crystal	space group	system	theory	remark	distance from the Be atom to its nearest neighbour, O (charge +2) [Å]	displacement of the Be atom from the lattice site (charge +2) [Å]	distance from the Be atom to its nearest neighbour, O (charge +1) [Å]	displacement of the Be atom from the lattice site (charge +1) [Å]	distance from the Be atom to its nearest neighbour, O (charge -2) [Å]	displacement of the Be atom from the lattice site (charge -2) [Å]
ordered inverse spinel O₄SnZn₂	P4₁22, #91	beryllium atom occupying a tin lattice site (Be_Sn)	hybrid DFT (HSE06)	this charge state isn't settled	1.60	0.84	1.61	0.73	1.56	0.83
ordered Hf₀.₅Zr₀.₅O₂	P-1, #2	beryllium atom occupying a hafnium lattice site (Be_Hf), alloy with an ordered atomic arrangement	hybrid DFT (HSE06)	this charge state isn't settled	1.64	0.92	1.58	1.00	1.54	1.05